Computed values

Ag3Sn(001) [Pmmn] on top of PbZrO3(011) [Pbam] / r2SCAN+rVV10 with HSE06 band edges (remark: this method failed a lab check: a barrier's change between two metals on one substrate) / electron barrier 0.802 eV / hole barrier 2.73 eV
Fm-3m TiN(100) on Fd-3m Si(100), fit 4 / r2SCAN+rVV10 with HSE06 band edges (remark: this method failed a lab check: a barrier's change between two metals on one substrate) / electron barrier 0.966 eV / hole barrier 0.149 eV; vs observed: TiN on Si: Schottky barrier for electrons 0.55 eV ((100) face, n-type, polycrystalline contact, I-V), Schottky barrier for holes 0.69 eV (p-type, as-deposited reactively sputtered TiN film)
Ba2CuScO4 (P4/mmm) / r2SCAN meta-GGA / magnetic moment 0.00 μB per atom
Bi2O2Se(101) [I4/mmm]/MgI2(0001) [P-3m1] heterojunction / r2SCAN+rVV10 with HSE06 band edges / valence offset (film less substrate) 2.03 eV / conduction offset (film less substrate) -1.16 eV
NiSi2(110) [Fm-3m] on top of AgAlTe2(101) [I-42d] / r2SCAN+rVV10 with HSE06 band edges (remark: this method failed a lab check: a barrier's change between two metals on one substrate) / electron barrier 1.11 eV / hole barrier 0.851 eV
Ta2C(0001) [P-3m1]/AgLaOS(001) [P4/nmm] interface / r2SCAN+rVV10 (remark: this method failed a lab check: work of separation) / work of separation 2.56 J/m²
As2Te3(201) [C2/m]/CdSe(110) [F-43m] interface / r2SCAN+rVV10 / work of separation 0.255 J/m² / shortest distance across 3.00 Å / interface dipole -0.488 eV
ZrSi2(021) [Cmcm] on top of La2O2S(0001) [P-3m1] / r2SCAN+rVV10 with HSE06 band edges (remark: this method failed a lab check: a barrier's change between two metals on one substrate) / electron barrier 1.23 eV / hole barrier 2.86 eV
TaS2(0001) [P63/mmc]/Ba3As14(011) [P21/c] interface / r2SCAN+rVV10 / shortest distance across 2.39 Å / interface dipole 1.72 eV
Fm-3m Pt(111) on C2/c Cu6Sn5(100) / r2SCAN+rVV10 / work of separation 3.15 J/m² / shortest distance across 2.53 Å / contact potential 1.22 eV
MnAs(10-11) [P63/mmc]/NaLuS2(0001) [R-3m] interface / r2SCAN+rVV10 / shortest distance across 2.45 Å / interface dipole 2.52 eV
Th2N2Te(103) [I4/mmm]/BaSnO3(110) [Pm-3m] heterojunction / r2SCAN+rVV10 with HSE06 band edges / valence offset (film less substrate) 2.88 eV / conduction offset (film less substrate) 2.34 eV